bare rutile TiO2(110), ordered monolayer of the carboxylic acid C7HF5O2 (R-COOH → RCOO* + H*, R = pentafluorophenyl, H* on a surface anion) | rev-vdW-DF2 (remark: this kind of calculation missed its lab check; sensitive to the slab's thickness) | packing density with the lowest energy per molecule among 2.09, 2.61 and 3.49: 2.09 molecules/nm²